CaGa (I4/mmm, #139) | r²SCAN | ε_2^inter(0.5 eV) 30 | ε_2^inter(0.75 eV) 20 | ε_2^inter(1 eV) 26 | ε_2^inter(1.25 eV) 21 | ε_2^inter(1.5 eV) 37 | ε_2^inter(2 eV) 18
BaCuSnAs2 (C2/m) | r²SCAN+rVV10 | ε_2^inter(0.5 eV) 31 | ε_2^inter(0.75 eV) 14 | ε_2^inter(1 eV) 8.6 | ε_2^inter(1.25 eV) 9.1 | ε_2^inter(1.5 eV) 6.2 | ε_2^inter(2 eV) 13
Y2SiAs (Cmcm, #63) | r²SCAN | ε_2^inter(3 eV) 14 | ε_2^inter(5 eV) 8.9
CaRhPt2B (P4/mmm, #123) | r²SCAN | ε_2^inter(0.5 eV) 20 | ε_2^inter(0.75 eV) 26 | ε_2^inter(1 eV) 33 | ε_2^inter(1.25 eV) 36 | ε_2^inter(1.5 eV) 36 | ε_2^inter(2 eV) 30
TiFe6Ga (Cmmm, #65) | r²SCAN | ε_2^inter(0.5 eV) 71 | ε_2^inter(0.75 eV) 66 | ε_2^inter(1 eV) 46 | ε_2^inter(1.25 eV) 29 | ε_2^inter(1.5 eV) 23 | ε_2^inter(2 eV) 19
CaPtSn (Pnma, #62) | r²SCAN | ε_2^inter(0.5 eV) 64 | ε_2^inter(0.75 eV) 49 | ε_2^inter(1 eV) 27 | ε_2^inter(1.25 eV) 21 | ε_2^inter(1.5 eV) 18 | ε_2^inter(2 eV) 11
HfPd2Zn2 (C2/c, #15) | r²SCAN | ε_2^inter(0.5 eV) 63 | ε_2^inter(0.75 eV) 47 | ε_2^inter(1 eV) 32 | ε_2^inter(1.25 eV) 30 | ε_2^inter(1.5 eV) 28 | ε_2^inter(2 eV) 21
CaScAgSn (F-43m, #216) | r²SCAN | ε_2^inter(0.5 eV) 18 | ε_2^inter(0.75 eV) 20 | ε_2^inter(1 eV) 30 | ε_2^inter(1.25 eV) 25 | ε_2^inter(1.5 eV) 20 | ε_2^inter(2 eV) 13
Sr2MgPt4Si3 (P-4m2, #115) | r²SCAN | ε_2^inter(3 eV) 7.8 | ε_2^inter(5 eV) 5.3
Y2MgCu3Ga4 (P-4m2, #115) | r²SCAN | ε_2^inter(0.5 eV) 61 | ε_2^inter(0.75 eV) 39 | ε_2^inter(1 eV) 25 | ε_2^inter(1.25 eV) 18 | ε_2^inter(1.5 eV) 16 | ε_2^inter(2 eV) 15
CaNi4As2 (R-3m, #166) | r²SCAN | ε_2^inter(0.5 eV) 45 | ε_2^inter(0.75 eV) 38 | ε_2^inter(1 eV) 36 | ε_2^inter(1.25 eV) 21 | ε_2^inter(1.5 eV) 18 | ε_2^inter(2 eV) 13
Sc2Rh5CuSi2 (P4/mbm, #127) | r²SCAN | ε_2^inter(3 eV) 13 | ε_2^inter(5 eV) 9.0
NbMnNiIr (Pmmm) | r²SCAN | ε_2^inter(3 eV) 24 | ε_2^inter(5 eV) 9.8
ordered Hf2In2.5Al0.5 (P4/m, #83) | r²SCAN | ε_2^inter(3 eV) 20 | ε_2^inter(5 eV) 10
Ta2NiS6 (C2/m, #12) | r²SCAN+rVV10 | ε_2^inter(0.5 eV) 6.1 | ε_2^inter(0.75 eV) 8.8 | ε_2^inter(1 eV) 3.5 | ε_2^inter(1.25 eV) 3.8 | ε_2^inter(1.5 eV) 4.4 | ε_2^inter(2 eV) 6.0
Ca5Mg2In (Pbam) | r²SCAN | ε_2^inter(0.5 eV) 93 | ε_2^inter(0.75 eV) 56 | ε_2^inter(1 eV) 34 | ε_2^inter(1.25 eV) 18 | ε_2^inter(1.5 eV) 12 | ε_2^inter(2 eV) 7.7